{"compound": "beta-Si3N4", "system": "Ge incorporated on the Si sublattice adjacent to P incorporated on the Si sublattice, spin-polarized, total moment 1 μB at charge state 0 and 0 μB at charge state -1, not the lowest-energy structure but a metastable one at charge state -1", "method": "HISS", "remark": "one charge is never the lowest (negative U); from an extrapolated curve; such barriers missed their lab check, and real ones can be far lower", "classical activation energy for hole capture at charge -1, from the CC diagram [eV]": 2.30}
{"compound": "orthorhombic NiSi", "space_group": "Pnma", "system": "Rh diffusion by exchange with a vacancy, starting pair Rh_Si–V_Si, lowest pair with Rh at Ni's site, cell axes with b < a < c", "method": "r2SCAN", "net atomic charge of Rh from Bader analysis, lowest-energy state [e]": -1.18, "magnetic moment of Rh in the lowest-energy state [μ_B]": 0.02, "relaxation volume in the lowest-energy state [Å^3]": -2.9, "d_min(Rh-Si) in the lowest-energy configuration [Å]": 2.30, "d_min(Rh-Ni) in the lowest-energy configuration [Å]": 2.69}
{"compound": "OH adsorbed on α-cristobalite SiO2(101) with 4.9 Si-H per nm²", "system": "coverage 0.61 per nm², intact", "method": "ωB97M-V//r2SCAN+rVV10", "remark": "not checked against measurements; at best metastable, as a reacted form is lower in r2SCAN+rVV10", "E_slab+ads − E_slab − E_ads,free [eV]": -0.11}
{"compound": "WF6 + HBr → WBrF5 + HF (gas-phase protonolysis)", "method": "r2SCAN-D4//ωB97X-D3(BJ)", "remark": "the same calculation in ωB97M-V missed its lab check on transition metals' reaction enthalpies", "ΔH_r(T = 298 K) [kJ mol⁻¹]": 45.8}
{"compound": "cubic NbC", "space_group": "Fm-3m", "system": "Ir diffusing interstitially", "method": "r2SCAN", "remark": "not checked against measurements", "barrier to long-range 3D migration [eV]": 1.75, "solution energy at the highest saddle point, relative to bulk Ir [eV]": 9.67, "ΔE (true interstitial − most stable form, on a host atom's site) [eV]": 0.16, "migration barrier for purely interstitial diffusion, without occupying a host lattice site [eV]": 1.59}
{"compound": "first transition state for oxidising the Si-Si bond of the cluster Si(OH)3-SiH2OH (modelling silicon) with H2O2 in water", "system": "3 further explicit waters, etchant at 1 mol/L, multistep oxidation; at this point: Si-O forms and 2 H transfers", "method": "ωB97M-V/SMD//B3LYP-D4", "WBI of the Si–Si bond to the leaving group": 0.83, "IAO net charge q(Si) of the central atom [e]": 1.48, "IAO charge q(Si) of the leaving atom [e]": 0.74, "Wiberg bond index of the forming Si–O bond": 0.38}
{"compound": "wz-GaN:Mg,Hf with 8.33% Mg and 8.33% Hf as percentages of all cation sites", "system": "(0001) layer, 0% biaxial strain, one quasi-random Ga40Mg4Hf4N48 structure, lowest polarization-inversion path found with no constraint on the path, 48 formula units", "method": "PBEsol", "remark": "not checked against measurements", "ferroelectric switching barrier [meV per formula unit]": 97.0}
{"compound": "a single Bi adatom at a close-packed step of Al(100)", "method": "RPBE", "energy change on moving from the terrace to the foot of the step [eV]": 0.021}